Simulation summary

formula & case & theory & remark & thermodynamic threshold energy at 0 K [eV] \\
\hline
polar dissociation of an isolated BHF molecule to BF⁺ and H⁻ by electron impact & - & CCSD(T)//ωB97X-D3(BJ) & not checked against measurements & 12.34 \\
gas-phase ion-pair formation e⁻ + Rh(iPr-amd)(CO) → Rh(CO)⁻ + iPr-amd⁺ (rearranged) + e⁻ & iPr-amd: N,N'-diisopropylacetamidinato & r²SCAN-D4//ωB97X-D3(BJ) & not checked against measurements & 7.65 \\
gas-phase dissociative electron attachment e⁻ + B(O)Me → BMe + O⁻ & - & CCSD(T)//ωB97X-D3(BJ) & not checked against measurements & 7.74 \\
gas-phase dissociative electron attachment e⁻ + RhCp(PH3) → RhCp⁻ + PH3 & - & ωB97M-V//ωB97X-D3(BJ) & not checked against measurements; a ground state's spin is unsure & 0.89 \\
gas-phase dissociative ionization e⁻ + Te(OH)(OiPr) → Te(OH) + OiPr⁺ (rearranged) + 2 e⁻ & - & CCSD(T)//ωB97X-D3(BJ) & not checked against measurements & 8.22 \\
electron-impact ion-pair formation from gas-phase GeCl$_{3}$(NCO) yielding GeCl$_{3}$⁺ and NCO⁻ & - & PBE0-D3(BJ)//ωB97X-D3(BJ) & not checked against measurements & 8.92 \\
gas-phase dissociative ionization e⁻ + Ti(NEtMe) → Ti⁺ + NEtMe + 2 e⁻ & - & B2GP-PLYP-D3(BJ)//ωB97X-D3(BJ) & not checked against measurements; a ground state's spin is unsure & 9.54 \\
gas-phase electron-impact dissociative ionization e + ZrH$_{2}$F$_{2}$ → ZrHF$_{2}$⁺ + H + 2e & - & PBE0-D3(BJ)//ωB97X-D3(BJ) & not checked against measurements & 10.73 \\
the gas-phase dissociative ionization e⁻ + SH(OiPr) → S(OiPr)⁺ + H + 2 e⁻ & - & PBE0-D3(BJ)//ωB97X-D3(BJ) & not checked against measurements & 11.47 \\
gas-phase dissociative electron attachment e⁻ + GaMe(dmae) → Ga(dmae) + CH3⁻ & dmae: 2-dimethylaminoethoxo & r²SCAN-D4//ωB97X-D3(BJ) & not checked against measurements & 1.20 \\
gas-phase ion-pair formation e⁻ + Hf(NMe2)(OH)3 → Hf(OH)3⁺ + NMe2⁻ + e⁻ & - & PBE0-D3(BJ)//ωB97X-D3(BJ) & not checked against measurements & 9.83 \\
the gas-phase dissociative electron attachment e⁻ + MoCl2(PMe3) → MoCl2⁻ + PMe3 & - & PBE0-D3(BJ)//ωB97X-D3(BJ) & not checked against measurements & -0.48 \\
ionizing electron collision that splits a free CoCl molecule to give Cl + Co⁺ + 2e & - & CCSD(T)//ωB97X-D3(BJ) & not checked against measurements; spin-contaminated & 11.34 \\
O atom elimination from ZrOI upon gas-phase electron capture to leave the ZrI⁻ anion & - & CCSD(T)//ωB97X-D3(BJ) & not checked against measurements; some of this molecule's thresholds have a large triples correction & 6.66 \\
the gas-phase dissociative electron attachment e⁻ + CF3CH=CHF → CF3CHCF⁻ + H & parent molecule: (E)-1,3,3,3-tetrafluoropropene & PBE0-D3(BJ)//ωB97X-D3(BJ) & not checked against measurements & 2.52 \\
gas-phase dissociative ionization e⁻ + SeH(vinyl) → Se(vinyl) + H⁺ + 2 e⁻ & - & ωB97M-V//ωB97X-D3(BJ) & not checked against measurements & 16.50 \\
gas-phase dissociative electron attachment e⁻ + n-C5H12 → CH3CHCH2CH2CH3 + H⁻ & parent molecule: pentane & CCSD(T)//ωB97X-D3(BJ) & not checked against measurements & 3.47 \\
the gas-phase dissociative ionization e⁻ + GeCl3(OMe) → GeCl2(OMe) + Cl⁺ + 2 e⁻ & - & PBE0-D3(BJ)//ωB97X-D3(BJ) & not checked against measurements & 16.78 \\
gas-phase dissociative ionization e⁻ + BMe3(OH2) → BMe2(OH2) + CH3⁺ + 2 e⁻ & - & r²SCAN-D4//ωB97X-D3(BJ) & not checked against measurements & 14.06 \\
gas-phase ion-pair formation e⁻ + SnCl2(NCMe) → SnCl(NCMe)⁺ + Cl⁻ + e⁻ & NCMe: acetonitrile & r²SCAN-D4//ωB97X-D3(BJ) & not checked against measurements & 6.46 \\
gas-phase dissociative electron attachment e⁻ + CH3CO → CMe⁻ + O & parent molecule: acetyl radical & PBE0-D3(BJ)//ωB97X-D3(BJ) & not checked against measurements & 7.27 \\
loss of Br⁻ from SeOBr on gas-phase electron attachment to leave neutral SeO & - & B2GP-PLYP-D3(BJ)//ωB97X-D3(BJ) & not checked against measurements & -1.55 \\
the gas-phase dissociative ionization e⁻ + Sb(SH)2 → Sb(SH)⁺ + SH + 2 e⁻ & - & CCSD(T)//ωB97X-D3(BJ) & not checked against measurements & 10.25 \\
gas-phase ion-pair formation e⁻ + SiMe2Br → SiMe2⁺ + Br⁻ + e⁻ & - & r²SCAN-D4//ωB97X-D3(BJ) & not checked against measurements & 7.61 \\
gas-phase dissociative electron attachment e⁻ + PdCp → Pd + Cp⁻ & - & B2GP-PLYP-D3(BJ)//ωB97X-D3(BJ) & not checked against measurements; a structure keeps a stray imaginary mode & 0.05 \\
the gas-phase dissociative electron attachment e⁻ + GaMe(SiMe3) → Ga(SiMe3)⁻ + CH3 & - & CCSD(T)//ωB97X-D3(BJ) & not checked against measurements & 1.24 \\
the gas-phase dissociative ionization e⁻ + Ga(CH2SiMe3)Cl2 → Ga(CH2SiMe3)Cl + Cl⁺ + 2 e⁻ & - & ωB97M-V//ωB97X-D3(BJ) & not checked against measurements & 17.36 \\
appearance of O⁺ from gaseous POF under electron impact (co-products: PF + 2 e⁻) & - & r²SCAN-D4//ωB97X-D3(BJ) & not checked against measurements & 20.60 \\
the gas-phase dissociative ionization e⁻ + Ru(NMe2) → Ru + NMe2⁺ + 2 e⁻ & - & CCSD(T)//ωB97X-D3(BJ) & not checked against measurements; an atom's spin-orbit lowering may be too small; a ground state's spin is unsure; the ion is taken intact, though it has a lower isomer & 11.24 \\
appearance of F⁺ from gaseous IrF$_{2}$(OH) under electron impact (co-products: IrF(OH) + 2 e⁻) & - & B2GP-PLYP-D3(BJ)//ωB97X-D3(BJ) & not checked against measurements & 20.76 \\
the gas-phase dissociative ionization e⁻ + InF3(PMe3) → InF2(PMe3) + F⁺ + 2 e⁻ & - & r²SCAN-D4//ωB97X-D3(BJ) & not checked against measurements & 22.27 \\
gas-phase dissociative ionization e⁻ + ZnMe(CH2SiMe3) → Zn(CH2SiMe3) + CH3⁺ + 2 e⁻ & - & B2GP-PLYP-D3(BJ)//ωB97X-D3(BJ) & not checked against measurements & 12.84 \\